First-principles data

We ran RPBE on a near-interface C dangling bond with three Si back-bonds at SiO2 on both polar faces of 4H-SiC, in model 3 (0.8 Å into the 4H-SiC from interface 2, the C face, (000-1), of 4H-SiC against SiO2, total charge 0, reaction: C• + H2 → C-H + H) (remark: one path at one site in one model; the same calculation in HSE06 missed its lab check) and found that its energy of the initial state relative to the neutral dangling bond alone and H2 in the gas is 0.53 eV, its energy of the transition state relative to the neutral dangling bond alone and H2 in the gas is 1.15 eV, its energy of the final state relative to the neutral dangling bond alone and H2 in the gas is 0.76 eV and its reaction energy from separated reactants to separated products is 0.46 eV.